[r2SCAN] amorphous In-Ga-Zn oxide (In:Ga:Zn = 2:1:1), O atom (bonded to 3 In; 3.32 Å from the defect) at an O vacancy holding one H (charge +1; as H on metal; the missing O was bonded to 2 In and 2 Zn; nearest metals Zn at 2.0 Å, In at 2.2 Å, In at 2.2 Å, Zn at 2.5 Å and Zn at 3.5 Å) (remark: not checked against measurements; a learned potential made the glass; without the cell's charged background, about 0.2 eV higher per unit of positive charge; with the core hole its sign may differ): initial-state O 1s binding-energy shift (relative to its element's mean in the defect-free film) = -0.29 eV, initial-state O 1s binding-energy shift (relative to the same atom without the defect) = 0.14 eV
[r2SCAN] In-Ga-Zn oxide (amorphous, 1:1:4 metal atomic ratio), O atom (bonded to 2 In and 2 Zn; 3.60 Å from the defect) at an O vacancy (charge +2; the missing O was bonded to 1 In and 3 Zn; nearest metals Zn at 1.9 Å, Zn at 2.1 Å, In at 2.2 Å, Zn at 2.5 Å and Zn at 3.6 Å) (remark: not checked against measurements; a learned potential made the glass; without the cell's charged background, about 0.2 eV higher per unit of positive charge; with the core hole its sign may differ): initial-state O 1s binding-energy shift (relative to its element's mean in the defect-free film) = 0.20 eV, initial-state O 1s binding-energy shift (relative to the same atom without the defect) = -0.04 eV